Cl(O)-Vac(O) in α-aluminum(III) oxide (charge 0, spin 1/2, about C1 symmetry, nucleus: Al with 5 O at 1.86 to 2.05 Å, 2.43 Å from the atom with the most spin) was studied in HSE06, where its quadrupole coupling eQVzz/h of ²⁷Al equals -12.8 MHz, its field-gradient asymmetry η equals 0.11, its net spin on the atom (in its Voronoi cell) equals 0.192 electrons, its net s spin on the atom (in its PAW sphere) equals 0.057 electrons, its net p spin on the atom (in its PAW sphere) equals 0.052 electrons and its net d spin on the atom (in its PAW sphere) equals 0.012 electrons.
Within PBEsol on HSE06 geometries, a Ge(N) center in w-aluminium nitride (charge 0, spin 1/2, about C1 symmetry, nucleus: Al with 3 N at 1.85 to 1.89 Å and 1 Ge at 2.27 Å, 2.27 Å from the atom with the most spin) is found to have a quadrupole coupling eQVzz/h of ²⁷Al of 4.94 MHz and a net spin on the atom (in its Voronoi cell) of 0.088 electrons.